When pyrochlore Y2Ti2O7 (Fd-3m) is calculated with G₀W₀@r2SCAN, the theoretical electronic energy gap Eg in the G0W0 approximation is 4.83 eV. When a (11-21)-oriented surface of Li₃LaPd₂ intermetallic (P6/mmm) is calculated with r²SCAN, the work function is 2.91 eV. We ran the study of adsorption in HSE06+D4 (starting from r2SCAN's structures) on a (0001)-oriented surface of C40 TaSi₂ and found that its HSE06-D4 Ead of H is -0.503 eV. When yttrium niobium carbide (Y₂Nb₂C₃) (R-3m) is calculated with r²SCAN, the net spin moment is 0.00 μ_B/atom. We ran r²SCAN on Hf₂BN (Cmcm) and found that its shear modulus is 148 GPa and its modulus of elasticity is 365 GPa. We ran r²SCAN on a (100)-oriented surface of Co₄Au₅ intermetallic (I4/mmm) and found that its surface energy per unit area is 1.12 J/m². We ran RPBE on zinc-blende GeSi (F-43m) (remark: −0.63 eV on another face) and found that its H adsorption energy (RPBE) is -0.42 eV. When Sr₂PdZn intermetallic (Amm2) is calculated with r²SCAN, the shear modulus is 17 GPa and the modulus of elasticity is 42 GPa. When a (110)-oriented surface of Nb₂Mo intermetallic (I4/mmm) is calculated with r²SCAN, the work function is 4.49 eV. When a (201)-oriented surface of Ag₂GeTe₂S (Cmc2₁) is calculated with r²SCAN (remark: perhaps lowered by a distortion), the surface energy per unit area is 0.21 J/m². When chalcopyrite GaAlAs2 (I-42d) is calculated with DD-r2SCANH with spin-orbit coupling, the bandgap difference (lowest direct − fundamental, DD-r2SCANH) is 0.00 eV. When SiAs4Se8 (P-4) is calculated with r2SCAN+rVV10, the theoretical band gap is 1.33 eV. We ran the study of a defect (r2SCAN, against HSE06's band edges) on a Bi(P) center in beryllium phosphide (BeP₂) (C2/c) and found that its defect formation energy for a midgap Fermi level, minimized over the allowed atomic chemical potentials is 1.38 eV. When Ag2ZnSiSe3S (Cm) is calculated with HSE, the theoretical Eg^dir is 1.64 eV. We ran r²SCAN on a (001)-oriented surface of tantalum boride (Ta₃B₂) (P4/mbm) and found that its r2SCAN E_ads(CH₄, molecular) is -0.33 eV. We ran HSE on BaLa₂(Te₃O₈)(TeO₃)₂ (C2/c) and found that its theoretical Eg^dir is 4.76 eV. We ran r²SCAN on a (20-1)-oriented surface of Ti₈C₄O₃ (C2/m) (remark: on the Ti4C3 side of (20−1), next to Ti) and found that its energy barrier for NH₃ dissociation from the molecularly adsorbed state (r²SCAN) is 0.87 eV, its kinetic barrier to dissociative adsorption of NH₃ gas with the r2SCAN meta-GGA is 0.01 eV, its r2SCAN dissociative adsorption energy of NH₃ (adjacent fragments) is -1.79 eV and its transition-state (TS) energy for NH₃ splitting at the r2SCAN level is 0.007 eV. We ran GGA-PBEsol on orthorhombic MgGeN₂ (Pna2₁) and found that its incompressibility is 154 GPa. In the lab, RuSbTe (P21/c) shows a band gap of 0.5 eV (thermal gap, from data above 500 K, resistivity vs temperature). When arsenopyrite-type RuSbTe (P21/c) is calculated with r²SCAN, the theoretical band gap is 0.69 eV. When a (100)-oriented surface of copper iridium oxide (Cu₂IrO₅) (C2/c) is calculated with r²SCAN, the r2SCAN E_ads(H₂, molecular) is -0.09 eV. When potassium bismuth chloride (K₂BiCl₅) (Pnma) is calculated with r²SCAN, the r2SCAN electronic dielectric constant is 3.38. When magnesium molybdenum oxide (Mg₃MoO₆) (R-3) is calculated with r²SCAN, the E_form is -2.64 eV/atom. When PdCu₂ intermetallic (I4/mmm) is calculated with r²SCAN, the volumetric mass density is 10.24 g/cm3, the energy above the lowest-energy combination of other phases is 14 meV/atom, the E_coh per atom is 4.06 eV/atom and the total density of states (TDOS) at EF is 0.26 per eV per atom. When PrBi₂O₄Cl (P4/mmm) (against: CdTe) is calculated with G₀W₀@r2SCAN (remark: 4f levels left out), the theoretical electronic energy gap Eg in the G0W0 approximation is 2.59 eV.